DFT results

AlCNi3 [Pm-3m], -2.25% biaxial strain in the (001) plane by rSCAN → density of states within about 0.2 eV of the Fermi level 0.383 states/eV per atom
Cd2IP [R-3m] by rev-vdW-DF2 → density of states within about 0.2 eV of the Fermi level 0.212 states/eV per atom, mean Fermi velocity 5.159 10⁵ m/s
AgNb [Cmmm], on the lattice of MoAg by GGA-PBEsol → density of states within about 0.2 eV of the Fermi level 0.691 states/eV per atom, shear modulus (Hill average) 53.86 GPa, Young's modulus (Hill average) 149.1 GPa, Poisson's ratio (Hill average) 0.384, longitudinal speed of sound in a polycrystal 5.208 km/s, transverse speed of sound in a polycrystal 2.257 km/s
Ga2Al3N4As [Imm2] by r²SCAN → density of states within about 0.2 eV of the Fermi level 0.093 states/eV per atom
HfSe4Ta [C2/m] by optB86b-vdW → density of states within about 0.2 eV of the Fermi level 0.354 states/eV per atom
SiIn [I-4m2] by PBE+D3(BJ) → density of states within about 0.2 eV of the Fermi level 0.473 states/eV per atom, mean Fermi velocity 10.34 10⁵ m/s
ZnGeS2 [R-3m] by GGA-PBE → density of states within about 0.2 eV of the Fermi level 0.057 states/eV per atom
AlInO2Ti4 [P-6m2], -0.8% biaxial strain in the (10-10) plane by GGA-PBE → density of states within about 0.2 eV of the Fermi level 0.641 states/eV per atom, energy relative to the unstrained cell 1.576 meV/atom, mean in-plane stress, positive in tension -2.200 GPa